First-principles data

Within r²SCAN, Y2Ni4GaSn3 (P-4m2) is found to have a states at the Fermi level of 0.59 per eV per atom.
Within r²SCAN, tetragonal TmFe₂Ge₂ (I4/mmm) is found to have a states at the Fermi level of 0.31 per eV per atom.
orthorhombic CsUZrTe<sub>5</sub> (No. 51) was studied in r2SCAN+rVV10, where its states at the Fermi level equals 0.32 per eV per atom.
Within r²SCAN, monoclinic Ti<sub>5</sub>Ta<sub>5</sub>Mo<sub>2</sub> (No. 12) is found to have a states at the Fermi level of 1.19 per eV per atom.
orthorhombic YCr<sub>2</sub>C<sub>2</sub> (No. 70) was studied in r²SCAN, where its states at the Fermi level equals 0.37 per eV per atom.
Within r²SCAN, tetragonal Sc<sub>2</sub>TiCu (No. 123) is found to have a states at the Fermi level of 1.01 per eV per atom.
Within r²SCAN, triclinic Au<sub>8</sub>InSb<sub>2</sub> (No. 2) is found to have a states at the Fermi level of 0.31 per eV per atom.
monoclinic Tl<sub>3</sub>VBr<sub>7</sub> (No. 5) was studied in r2SCAN+U+rVV10, where its states at the Fermi level equals 0.11 per eV per atom.
orthorhombic LuFe<sub>4</sub>Ge<sub>2</sub> (No. 58) was studied in r²SCAN, where its states at the Fermi level equals 0.45 per eV per atom.
CaAu6In (Pm-3) was studied in r²SCAN, where its states at the Fermi level equals 0.28 per eV per atom.
tetragonal LaFeRhGe<sub>2</sub> (No. 119) was studied in r²SCAN, where its states at the Fermi level equals 0.44 per eV per atom.
trigonal W<sub>2</sub>Mo<sub>6</sub>Cr (No. 164) was studied in r²SCAN, where its states at the Fermi level equals 0.51 per eV per atom.
Within r²SCAN, hexagonal Zr<sub>6</sub>PdSn<sub>2</sub> (No. 189) is found to have a states at the Fermi level of 0.77 per eV per atom.
Within r²SCAN, rhombohedral Mo<sub>6</sub>Fe<sub>7</sub> (No. 166) is found to have a states at the Fermi level of 0.95 per eV per atom.
trigonal Ba<sub>2</sub>Ni<sub>4</sub>InSn (No. 164) was studied in r²SCAN, where its states at the Fermi level equals 0.69 per eV per atom.
orthorhombic CoNiGe<sub>2</sub> (No. 26) was studied in r²SCAN, where its states at the Fermi level equals 0.23 per eV per atom.
Within r²SCAN, orthorhombic Mg<sub>6</sub>Rh<sub>5</sub>Bi (No. 71) is found to have a states at the Fermi level of 0.30 per eV per atom.
Within r²SCAN, tetragonal SrCu<sub>4</sub>As<sub>3</sub> (No. 123) is found to have a states at the Fermi level of 0.31 per eV per atom.
Within r²SCAN, tetragonal Rh<sub>2</sub>TaSi (No. 139) is found to have a states at the Fermi level of 0.57 per eV per atom.
cubic Sc<sub>2</sub>IrZn (No. 225) was studied in r²SCAN, where its states at the Fermi level equals 0.51 per eV per atom.
tetragonal Sr<sub>2</sub>Rh<sub>4</sub>IrSn<sub>3</sub> (No. 115) was studied in r²SCAN, where its states at the Fermi level equals 0.61 per eV per atom.
orthorhombic YMnSi<sub>2</sub> (No. 63) was studied in r²SCAN, where its states at the Fermi level equals 0.27 per eV per atom.
orthorhombic Zr<sub>2</sub>Mn<sub>5</sub>B<sub>4</sub> (No. 69) was studied in r²SCAN, where its states at the Fermi level equals 0.45 per eV per atom.
Within r²SCAN, hexagonal Sc<sub>3</sub>Ti<sub>4</sub> (No. 176) is found to have a states at the Fermi level of 0.93 per eV per atom.